r2SCAN meta-GGA gives IrPd5Al6 (space group Immm) an absorption of a small sphere in water (400 to 700 nm) of 32 μm²/μm³ and an absorption of a small sphere in water (700 to 1350 nm) of 2.3 μm²/μm³.
r2SCAN meta-GGA gives Ta₃Nb₄W (space group P4/mmm) a nearest neighbours (Nb–W) of 2.83 Å and a nearest neighbours (Ta–Nb) of 2.83 Å.